DFT results

| formula | system | method | remark | result |
|---|---|---|---|---|
| interstitial H near the interface of GeO2 on Ge(110) | 7.7 Å into the Ge from interface 1, bonded to 2 Ge at charge +1, bonded to 1 Ge at charge -1 | HSE | one site in one model; a metastable level; its depth differs with its charge; this method missed its lab check; includes rebonding | vertical charge transition level above the Ge VBM (charge -1 → 0) -0.26 eV; Franck-Condon shift in the final state of the -1 → 0 charge transition 0.29 eV; total mass-weighted displacement, 0/-1 10.1 amu^½ Å |
| interstitial H near the interface of HfO2 on Ge(001) | 0.2 Å into the amorphous HfO2 from interface 1, the upper (001) face of Ge against HfO2, bonded to 1 O at charge +1, bonded to 1 O at charge -1 | HSE | one site in one model; a metastable level; includes a wider rearrangement of the stack; the H stays a proton, with its electrons on the stack's own atoms; this method missed its lab check | vertical charge transition level above the Ge VBM (charge 0 → -1) 0.62 eV; Franck-Condon shift in the final state of the 0 → -1 charge transition 0.22 eV; total mass-weighted displacement, 0/-1 4.5 amu^½ Å |